Calculated properties

trigonal LiInSnCl<sub>6</sub> (P-31c) by r2SCAN+rVV10 -> minimum In–Cl interatomic distance 2.53 angstrom, minimum Li–Cl interatomic distance 2.54 angstrom, minimum Sn–Cl interatomic distance 2.84 angstrom
tetragonal Rb<sub>2</sub>AgAuBr<sub>6</sub> (I4/mmm) by r2SCAN+rVV10 -> minimum Au–Br interatomic distance 2.49 angstrom, minimum Ag–Br interatomic distance 2.53 angstrom, minimum Rb–Br interatomic distance 3.77 angstrom
tetragonal CaRuIn<sub>5</sub> (P4/mmm) by r2SCAN -> minimum Ru–In interatomic distance 2.76 angstrom, In–In nearest-neighbor distance 2.95 angstrom, minimum Ca–In interatomic distance 3.26 angstrom
tetragonal Sr<sub>8</sub>Rh<sub>3</sub>TaO<sub>16</sub> (I-4) by r2SCAN -> minimum Ta–O interatomic distance 1.93 angstrom, minimum Rh–O interatomic distance 1.97 angstrom, minimum Sr–O interatomic distance 2.43 angstrom
Sr3Ni2Si3 (Cmcm) by r2SCAN -> minimum Ni–Si interatomic distance 2.30 angstrom, minimum Sr–Si interatomic distance 3.02 angstrom, minimum Sr–Ni interatomic distance 3.10 angstrom
cubic Y<sub>4</sub>Rh<sub>7</sub>Bi<sub>6</sub> (Im-3m) by r2SCAN -> minimum Rh–Bi interatomic distance 2.78 angstrom, minimum Y–Rh interatomic distance 3.16 angstrom
orthorhombic Ag<sub>3</sub>Zn<sub>2</sub> (Fdd2) by r2SCAN -> minimum Ag–Zn interatomic distance 2.69 angstrom
La2UPuN4 (P2/m) by r2SCAN -> minimum U–N interatomic distance 2.28 angstrom, minimum Pu–N interatomic distance 2.48 angstrom, minimum La–N interatomic distance 2.62 angstrom
orthorhombic Ba<sub>2</sub>AgTe (Cmcm) by r2SCAN+rVV10 -> Ag–Ag nearest-neighbor distance 2.96 angstrom, minimum Ba–Te interatomic distance 3.43 angstrom
V5S8 (P-1) by r2SCAN -> minimum V–S interatomic distance 2.24 angstrom
tetragonal Y<sub>4</sub>CoZn<sub>3</sub> (P4/mmm) by r2SCAN -> minimum Y–Co interatomic distance 2.98 angstrom, minimum Y–Zn interatomic distance 3.07 angstrom
orthorhombic TlPu<sub>2</sub>F<sub>7</sub> (Cmmm) by r2SCAN -> minimum Pu–F interatomic distance 2.28 angstrom, minimum Tl–F interatomic distance 3.16 angstrom
Bi2NiPtO8 (P2/m) by r2SCAN+U -> minimum Ni–O interatomic distance 1.99 angstrom, minimum Pt–O interatomic distance 1.99 angstrom, minimum Bi–O interatomic distance 2.09 angstrom
tetragonal Ni<sub>7</sub>SiAs<sub>2</sub>P<sub>2</sub> (I4/mmm) by r2SCAN -> minimum Ni–P interatomic distance 2.18 angstrom, minimum Ni–As interatomic distance 2.38 angstrom, minimum Ni–Si interatomic distance 2.43 angstrom
C4H3N3 (Pc) by r2SCAN+rVV10 -> minimum H–N interatomic distance 1.03 angstrom, minimum C–H interatomic distance 1.08 angstrom, minimum C–N interatomic distance 1.16 angstrom, C–C nearest-neighbor distance 1.38 angstrom
tetragonal Sc<sub>3</sub>AgAu<sub>2</sub> (P4/mmm) by r2SCAN -> minimum Sc–Au interatomic distance 2.92 angstrom, minimum Sc–Ag interatomic distance 2.96 angstrom